DFT results

r2SCAN predicts that Ga$_{\mathrm{Hf}}$-V$_{\mathrm{O}}$ in HfZrO$_{4}$ in Pc, no. 7 (O site, 2 Hf + 1 Zr neighbours at a mean 2.11 Å, net moment 1 μB at charge +2 and 0 μB at charge +1) (remark: one charge would lose its carrier to a band; the host also self-traps holes; such energies were too low in their lab check) has a vertical photoionization energy (hole release from charge +2) of 1.02 eV.

HSE06 gives Fe on Si's site in 4H-SiC in P63mc (on the hexagonal site of Si, net spin 5 μB at charge -1 and 4 μB at charge -2) (remark: such energies were too low in their lab check) a vertical photoionization energy (electron release from charge -2) of 0.56 eV, a vertical emission energy if radiative (hole capture at charge -2) of 2.58 eV and a vertical photoionization energy (hole release from charge -1) of 3.11 eV.